DFT results

Ge-I, F at an interstitial site, at the experimental lattice parameters, charge state -1 | r²SCAN (remark: such values missed their lab check; one k-point can split like atoms by about 0.3 eV) | average change in germanium 2p binding energy from its perfect-crystal value for 4 atoms 2.4 Å from the defect center (initial-state approximation) -0.28 eV | average change in germanium 2p binding energy from its perfect-crystal value for 3 atoms 2.8 Å from the defect center (initial-state approximation) -0.33 eV | average change in germanium 2p binding energy from its perfect-crystal value for 3 atoms 2.9 Å from the defect center (initial-state approximation) -0.31 eV | average change in germanium 2p binding energy from its perfect-crystal value for 5 atoms 4.7 Å from the defect center (initial-state approximation) -0.20 eV | initial-state Ge 2p BE shift vs. pristine bulk (one atom, 4.8 Å from defect center) -0.34 eV | average change in germanium 2p binding energy from its perfect-crystal value for 3 atoms 4.9 Å from the defect center (initial-state approximation) -0.34 eV